DFT results

Bi2Sb2Se3Te3 (No. 8)
functional: PBE
formation energy: -0.25 eV atom⁻¹

cesium hexafluorobromate (No. 148)
functional: PET-MAD-S 1.6 (machine-learned potential)
formation energy: -1.64 eV atom⁻¹

boron nitride (No. 42), 2D sheet, 1L
functional: LDA
remark: doubtful: it includes the strain energy of another functional's geometry
formation energy: -1.48 eV atom⁻¹

Al2PAs (No. 160)
functional: r2SCAN
remark: doubtful: it includes the strain energy of another functional's geometry
formation energy: -0.68 eV atom⁻¹

wurtzite cadmium sulfide (No. 186)
functional: PBE
formation energy: -0.64 eV atom⁻¹
experiment: formation enthalpy -34.5 kcal/mol, or -0.748 eV/atom (α, wurtzite, 298 K)

VW2Si6 (Fmmm)
functional: PBE
formation energy: -0.37 eV atom⁻¹

Pd3PtAs8 (No. 148)
functional: r2SCAN
formation energy: -0.42 eV atom⁻¹

ZrNbB4 (No. 71)
functional: rev-vdW-DF2
remark: doubtful: it includes the strain energy of another functional's geometry
formation energy: -0.90 eV atom⁻¹

tetragonal strontium stannate (No. 140)
functional: PBE
remark: doubtful: it includes the strain energy of another functional's geometry
formation energy: -2.09 eV atom⁻¹

CaNi2Si2 (I4/mmm)
functional: LDA
remark: doubtful: it includes the strain energy of another functional's geometry
formation energy: -0.63 eV atom⁻¹

SnCa3Hf4O12 (No. 204)
functional: PBE
remark: doubtful: it includes the strain energy of another functional's geometry
formation energy: -3.16 eV atom⁻¹

La4PN3 (No. 221)
functional: PET-OMAD-S (machine-learned potential)
formation energy: -1.05 eV atom⁻¹

PbBrI (No. 156)
functional: PET-OMat-S (machine-learned potential)
remark: doubtful: it includes the strain energy of another functional's geometry
formation energy: -0.93 eV atom⁻¹

magnesium metaphosphate (No. 12)
functional: r2SCAN
formation energy: -2.34 eV atom⁻¹

B4AlSbAs4 (No. 8)
functional: PBE
formation energy: 0.08 eV atom⁻¹

cesium magnesium bromide (No. 166)
functional: PBEsol+D3(BJ)
formation energy: -2.11 eV atom⁻¹

ScNbPS2 (No. 160)
functional: PET-OMat-S (machine-learned potential)
remark: doubtful: it includes the strain energy of another functional's geometry
formation energy: -1.17 eV atom⁻¹

GaI3O9 (No. 173)
functional: SevenNet-l3i5 (machine-learned potential)
formation energy: -0.63 eV atom⁻¹

Al3PAs2 (No. 156)
functional: PET-OMAD-S+D3(BJ) (machine-learned potential)
formation energy: -0.40 eV atom⁻¹

nickel monoaluminide (No. 12)
functional: r2SCAN+rVV10
remark: doubtful: it includes the strain energy of another functional's geometry
formation energy: -0.44 eV atom⁻¹
experiment: NiAl (B2, Pm-3m): formation enthalpy -120 kJ/mol

CaMgO4 (No. 14)
functional: MACE-MPA-0+D3(BJ) (machine-learned potential)
formation energy: -2.06 eV atom⁻¹

Pb3SiC2 (No. 156), 2D sheet, 1L
functional: rev-vdW-DF2
formation energy: 0.84 eV atom⁻¹

In3SbAs2 (No. 36)
functional: PBEsol
formation energy: -0.14 eV atom⁻¹

WMoS2Te2 (Cm)
functional: rVV10
formation energy: -0.49 eV atom⁻¹

NbV2SnO8 (No. 71)
functional: r2SCAN+rVV10
remark: doubtful: it includes the strain energy of another functional's geometry
formation energy: -2.53 eV atom⁻¹

K2NaNb3O9 (P3m1)
functional: PBE
formation energy: -2.55 eV atom⁻¹

AlH3 (R-3c)
functional: PBEsol+D3(BJ)
remark: doubtful: it includes the strain energy of another functional's geometry
formation energy: -0.03 eV atom⁻¹
experiment: formation enthalpy -11.4 kJ/mol

Sn2GeSi21 (No. 8)
functional: PW91
remark: doubtful: it includes the strain energy of another functional's geometry
formation energy: 0.08 eV atom⁻¹

Sn2GeSi (P3m1)
functional: PET-OMAD-S (machine-learned potential)
formation energy: 0.12 eV atom⁻¹

lithium nitride hydride (No. 88)
functional: PBEsol
formation energy: -0.44 eV atom⁻¹

Mn3Co3S2O4 (No. 12)
functional: PBE
remark: doubtful: it includes the strain energy of another functional's geometry
formation energy: -0.62 eV atom⁻¹

Ca3CdO4 (No. 123)
functional: PBEsol
formation energy: -2.56 eV atom⁻¹